{"formula": "nitrogen substituting for oxygen in amorphous gallium zinc oxide with Ga:Zn = 1:5", "case": "at an O position whose bonds to Zn were 1.85, 1.94, 2.02 and 2.44 Å long before the defect was created", "xc": "DFT (r2SCAN)", "remark": "a learned potential made the glass; not checked against measurements, and a related check on crystals missed; one site in one model; includes a lasting rearrangement of the glass", "transition level above valence band (+1/-1) [eV]": 0.65}
{"formula": "the reaction SiH4* → SiH3* + H* on Rh(111) precovered with 7.0 Cl per nm²", "case": "1.01 nm² cell", "xc": "harmonic transition-state theory on r²SCAN+rVV10//rev-vdW-DF2", "remark": "the same calculation in rev-vdW-DF2 missed its lab check on clean surfaces' barriers; an adsorbed state may be short-lived; it may split as it lands; the slab's lower magnetic state isn't used", "log10 of the forward rate constant in s⁻¹ (200 °C)": 12.6, "log10 of the forward rate constant in s⁻¹ (300 °C)": 12.6, "log10 of the forward rate constant in s⁻¹ (400 °C)": 12.7}